{"compound": "amorphous InGaZnO4 of low density (5.53 g/cm³)", "system": "Zn atom (neighbours O at 1.92, 1.92 and 2.06 Å; H at 1.72 Å; nearest metal In at 2.80 Å; 1.72 Å from the defect) at an O vacancy with one H 2.2 Å away (charge -1; as H on metal; the missing O was bonded to 2 In and 1 Ga; the metals nearest to the vacant site are In at 1.4 Å, In at 1.9 Å, Ga at 2.9 Å, Zn at 3.0 Å and Ga at 3.1 Å)", "method": "r2SCAN meta-GGA", "remark": "not checked against measurements; a learned potential made the glass; it may ionize in a larger cell; metals trap two of the electrons, and in HSE06 such forms are almost never as stable as charge +1; without the cell's charged background, about 0.2 eV higher per unit of positive charge; with the core hole its sign may differ", "initial-state Zn 1s binding-energy shift (relative to its element's mean in the defect-free film) [eV]": 0.07, "initial-state Zn 1s binding-energy shift (relative to the same atom without the defect) [eV]": -0.47}
{"compound": "ruthenium aluminide", "space_group": "Pm-3m, No. 221", "system": "randomly distributed Hf_Al substitutional defects, 11.8 defects per 100 lattice sites, i.e. 24% of the Al sublattice, static lattice, directionally averaged", "method": "r²SCAN + Kubo-Greenwood on PBEsol geometries", "residual resistivity [μΩ cm]": 40.4, "residual resistivity per defect concentration [μΩ cm per % of sites]": 3.4}
{"compound": "H-terminated Si(110) (apart from the reaction site)", "system": "band of the Si-H stretch of SiH2 bonded to Cl and Ge (the higher in wavenumber of 2 such; one mode per cell) at the reacting site after the step SiH2Cl2(g) → SiH2Cl* + Cl* (at two bonded surface atoms (bare Si and bare Ge)), in-plane cell area of 1.3 nm²", "method": "DFT (PBEsol)", "remark": "the product may have lower forms", "mean length of the stretching bonds [Å]": 1.493}
{"compound": "amorphous In-Zn-O with In:Zn = 1:5", "system": "In atom (bonded to 5 O; 3.81 Å from the defect) at an O vacancy with one H 2.2 Å away (charge -1; as H on metal; the missing O was bonded to 4 Zn; the metals nearest to the vacant site are Zn at 1.6 Å, Zn at 1.6 Å, Zn at 1.9 Å, Zn at 2.3 Å and Zn at 3.4 Å)", "method": "HSE06 on r²SCAN geometries", "remark": "such values missed their lab check, which had only other elements; a learned potential made the glass; it may ionize in a larger cell; metals trap two of the electrons, and in HSE06 such forms are almost never as stable as charge +1", "quadrupole coupling C_Q of ¹¹⁵In [MHz]": 263}
{"compound": "amorphous La2O3", "system": "reaction La-O + NH3 → La-NH2 + H-O of one molecule with one La-O bond, at one 2.55 Å bond picked for a low transition state, with the attacked La bonded to 6 O, and the leaving O to 4 La at angles of 89°, 94° and 122° to the bond", "method": "rev-vdW-DF2 on r²SCAN+rVV10 geometries", "remark": "barely checked against measurements; a learned potential made the glass; other bonds change too; probably about 0.2 eV too low, to judge by coupled cluster on molecules; the search is unsure in glasses with a metal; next to no barrier is left with zero-point energy; the attacked bond doesn't fully break", "activation barrier (from the molecule's lowest state beside the bond) [eV]": 0.10}
{"compound": "β-Si3N4(10-10) with 4.5 NH2 and 4.5 NH per nm²", "system": "C atom (bonded to 3 H and Ga; C-Ga 2.00 Å; one of 2 alike) of intact adsorbed GaMe3, coverage 0.76 per nm²", "method": "r²SCAN ΔSCF on r²SCAN+rVV10 geometries", "remark": "its lab check passed, but had no case like this", "core-level C 1s binding energy (from the vacuum level of the adsorbate-free surface, calibrated to one measured line) [eV]": 287.65}
{"compound": "β-Ga2O3", "space_group": "C2/m", "system": "Li on Ga's site next to Si on Ga's site, charge +1, spin 1, on the Ga site with 4 O at a mean 1.84 Å and the Ga site with 4 O at a mean 1.84 Å, about C1 symmetry, nucleus: Ga with 4 O at 1.82 to 1.90 Å, 3.52 Å from the atom with the most spin", "method": "HSE06 hybrid DFT", "remark": "the isotropic part lacks core polarization", "principal ⁶⁹Ga hyperfine value (smallest in size) [MHz]": -38.7, "principal ⁶⁹Ga hyperfine value (middle in size) [MHz]": -40.3, "principal ⁶⁹Ga hyperfine value (largest in size) [MHz]": -41.2}
{"compound": "cyclo[C(CH2CH3)(SiI3)CHCHCHCH]* + * → cyclo[C(CH2CH3)(SiI2)CHCHCHCH]* + I* on CoSi2(110) (Co/Si-terminated)", "method": "RPBE//rev-vdW-DF2", "remark": "further bonds break past the saddle; the reactant is unbound in this method, so this means little", "activation barrier from the adsorbed reactant [eV]": 0.42}
{"compound": "gaseous AlH2(OSiH3)", "system": "name: dihydrido(siloxo)aluminium", "method": "G0W0@ωB97X-D3(BJ)//ωB97X-D3(BJ)", "remark": "not checked against measurements", "binding energy of occupied level 8 (counted from the highest, with levels of like energy grouped) [eV]": 30.3}
{"compound": "a-La2Si2O7", "system": "reaction Si-O + HCl → Si-Cl + H-O of one molecule with one Si-O bond, attack on Si bonded to 4 O, cleaving one typical 1.66 Å bond to O that bridges 2 Si at 118°", "method": "PBE0-D3(BJ) on r²SCAN+rVV10 geometries", "remark": "the same calculation in r2SCAN+rVV10 missed its lab check on reaction energies; a learned potential made the glass; other bonds change too; the search is unsure in glasses with a metal; the molecule splits at another bond first", "reaction energy (from the free gas and the empty glass, negative if favourable) [eV]": 1.17}
{"compound": "amorphous 2:1:3 indium-gallium-zinc oxide", "system": "O atom (bonded to 1 In, 1 Ga and 2 Zn; 3.01 Å from the defect) at an O vacancy holding one H (charge -1; as H on metal; the missing O was bonded to 1 In and 3 Zn; nearest metals In at 1.6 Å, Zn at 2.0 Å, Zn at 2.0 Å, Zn at 2.2 Å and Zn at 3.1 Å)", "method": "r2SCAN meta-GGA", "remark": "such values missed their lab check; a learned potential made the glass; it may ionize in a larger cell; metals trap two of the electrons, and in HSE06 such forms are almost never as stable as charge +1", "quadrupole coupling C_Q of ¹⁷O [MHz]": 2.05, "field-gradient asymmetry η": 0.80}
{"compound": "(101)-oriented alpha-cristobalite SiO2 with a silanol number of 4.9 OH/nm2 (all single silanols)", "system": "reaction O-Zr(NMe2)3* + H2S → O-Zr(NMe2)2(SH)* + HNMe2 (co-reactant's ligand exchange; following O-H* + Zr(NMe2)4 → O-Zr(NMe2)3* + HNMe2; the grafted Zr is bonded to one O and one OH of the surface), in-plane supercell area of 1.63 nm²", "method": "r²SCAN+rVV10", "remark": "the starting surface has a lower form; charges from the smooth valence density", "Bader charge of the reacting Zr atom at the transition state [e]": 2.49, "Bader charge of the reacting N atom at the transition state [e]": -1.24, "Bader charge of the reacting S atom at the transition state [e]": -0.33, "Bader charge of the reacting H atom at the transition state [e]": 0.24}
{"compound": "α-quartz germania", "space_group": "P3121, No. 152", "system": "vacancy–hydrogen complex (V_Ge–H_i), charge 0, spin 1/2, about C1 symmetry, nucleus: O with 1 O at 1.45 Å and 1 Ge at 1.81 Å, part of the defect, 2.93 Å from the atom with the most spin", "method": "PBEsol on HSE06 geometries", "isotropic ¹⁷O hyperfine coupling a [MHz]": -0.60, "axial ¹⁷O hyperfine coupling b (A∥ = a + 2b) [MHz]": -6.14, "quadrupole coupling eQVzz/h of ¹⁷O [MHz]": -17.4, "net spin on the atom (in its Voronoi cell) [electrons]": 0.033}
{"compound": "attack of HF(aq) that breaks the Si–N bond of Si(OH)3-NHSiH3 (a cluster representing silicon nitride)", "system": "no added explicit waters, c(etchant) = 1 mol dm⁻³, via an associative pathway", "method": "DLPNO-CCSD(T)/CBS//B3LYP-D4 plus ωB97M-V/SMD solvation", "remark": "this method missed its lab check; the change with temperature is unreliable; ωB97M-V's Si-N barriers are far below those from measured etch rates", "log10 of the Eyring rate per bond in s⁻¹ (80 °C, 1 mol/L of etchant)": 3.0}
{"compound": "baddeleyite (zirconium dioxide)", "system": "interstitial tantalum (Ta_i) diffusion, path: the lowest for long-range travel along one line, charge +2", "method": "HSE06 hybrid DFT", "remark": "a rival form or path lies close; the supercell may bias an open shell's anisotropy; not checked against measurements", "slope of the migration barrier with tensile biaxial strain in the (001) plane [meV/%]": -96, "slope of the migration barrier with tensile strain under uniaxial stress along [100] [meV/%]": 17}
{"compound": "NH4⁺-assisted Ge–Si cleavage by aqueous HF2⁻ in the GeH2(OH)-SiH3 model of SiGe", "system": "3 more waters included explicitly, 1 mol dm⁻³ etchant with its components already associated, proceeds directly with no adduct", "method": "ωB97M-V/SMD//B3LYP-D4", "remark": "this method missed its lab check", "electronic energy of the reactant complex relative to the separated reactants [kJ/mol]": -34.5, "electronic energy of the transition state relative to the separated reactants (Ge-F forms, Ge-Si breaks and H transfer) [kJ/mol]": 95.8, "electronic energy of the product complex relative to the separated reactants [kJ/mol]": -71.6}